{"formula": "GaNNb3", "sg": "Cmcm", "xc": "r²SCAN", "volume [Å³/atom]": 14.5}
{"formula": "ordered In0.75Ga0.25Te", "sg": "R-3m", "case": "(11-20) surface, t_film = 10.7 Å", "xc": "HISS", "remark": "doubtful: the smearing may have much effect on the result", "calculated band gap [eV]": 0.00}
{"formula": "As2CaPd", "sg": "P2_1/m", "case": "neutral point defect He(i), 32-atom supercell", "xc": "HSE", "density of states within about 0.4 eV of the Fermi level [states/eV per atom]": 0.268}
{"formula": "Ga2Al5BAs8", "sg": "Fmm2", "case": "neutral Ga vacancy, 32-atom cell, from the pure elements", "xc": "SevenNet-l3i5 (machine-learned potential)", "defect formation energy [eV]": 2.04}
{"formula": "Ir2Si3Ti3", "sg": "Cmcm", "xc": "r²SCAN", "density of states within about 0.4 eV of the Fermi level [states/eV per atom]": 0.609}
{"formula": "Ag2Pd", "sg": "I4/mmm", "case": "(001) surface, t_film = 5.9 Å", "xc": "WC", "work function [eV]": 4.25}
{"formula": "Cr3V5", "case": "(110) thin film, about 8 Å thick, with iron in place of the outermost chromium", "xc": "HSE", "work function [eV]": 4.54}
{"formula": "Pd2CuAs", "sg": "Fm-3m", "xc": "vdW-DF3-opt2", "density of states within about 0.4 eV of the Fermi level [states/eV per atom]": 0.427}